Computed values

the gas-phase dissociative ionization e⁻ + InH(OMe) → InH⁺ + OCH3 + 2 e⁻ was studied in ωB97M-V//ωB97X-D3(BJ) (remark: not checked against measurements), where its thermochemical threshold energy at 0 K equals 9.78 eV.